Calculated properties

We ran r2SCAN meta-GGA on Mn2RhPt9 [P4/mmm, tetragonal] (remark: metallic, and in good metals electrons carry most of the heat) and found that its B/G ratio is 2.63, its longitudinal acoustic velocity is 4.43 km s⁻¹, its transverse elastic wave velocity vt is 2.23 km s⁻¹, its Debye sound velocity vD is 2.50 km s⁻¹, its Debye temperature is 302 K and its glass limit of κ_lat is 0.81 W m⁻¹ K⁻¹.
We ran r2SCAN meta-GGA on Y4ScSe5 [I4/m, tetragonal] (remark: metallic, and in good metals electrons carry most of the heat) and found that its B/G ratio is 2.26, its longitudinal acoustic velocity is 4.86 km s⁻¹, its transverse elastic wave velocity vt is 2.56 km s⁻¹, its Debye sound velocity vD is 2.87 km s⁻¹, its Debye temperature is 299 K and its glass limit of κ_lat is 0.68 W m⁻¹ K⁻¹.
We ran r2SCAN meta-GGA on Ti2NbCo [P4/mmm] (remark: metallic, and in good metals electrons carry most of the heat) and found that its B/G ratio is 3.01, its longitudinal acoustic velocity is 5.69 km s⁻¹, its transverse elastic wave velocity vt is 2.73 km s⁻¹, its Debye sound velocity vD is 3.07 km s⁻¹, its Debye temperature is 367 K and its glass limit of κ_lat is 1.0 W m⁻¹ K⁻¹.
We ran r2SCAN+rVV10 on NbSeI [R3m, rhombohedral] and found that its B/G ratio is 1.63, its longitudinal acoustic velocity is 3.66 km s⁻¹, its transverse elastic wave velocity vt is 2.12 km s⁻¹, its Debye sound velocity vD is 2.36 km s⁻¹, its Debye temperature is 235 K and its glass limit of κ_lat is 0.49 W m⁻¹ K⁻¹.